Computed values

Calculations on CuZn2O3 (#156) with DFT (PBEsol) yield a V/N of 11.6 Å3/atom.
Calculations on Li2TaNbO6 (R3) with GLLB-SC yield a calculated lowest direct band-gap energy E_dir of 6.040 eV.